First-principles data

Compound; Space group; System; Functional; Surface energy γ [J m⁻²]
Mn4PdPt3; I4/mmm; (213) surface; r2SCAN; 1.97
(20-25)-oriented rhombohedral Ir₄Bi₃CeO₁₄ surface; #166; -; r2SCAN; 1.20
(0 0 1)-oriented monoclinic TlCs₂GeTe₄ surface; #5; -; r2SCAN; 0.15
(1 1 0)-oriented tetragonal Al₂PtMn₄B₄O₁₂ surface; #121; -; r2SCAN+U; 1.06